First-principles data

Calculations on Ag2 Au1 Ga4 Sr1 (I4/mmm, No. 139) with PBEsol yield a mean atomic volume of 20.4 Å^3/atom. Calculations on Cu1 Ni1 Ru1 (Imm2, No. 44) (at p = 2.5 GPa) with r2SCAN yield a mean atomic volume of 11.8 Å^3/atom. Calculations on HfSi5C3Ge3 (P3m1) with GFN1-xTB (tight binding) yield a mean atomic volume of 16.6 Å^3/atom. Calculations on cobalt mononitride (P-6m2, No. 187) with PBEsol yield a mean atomic volume of 7.8 Å^3/atom.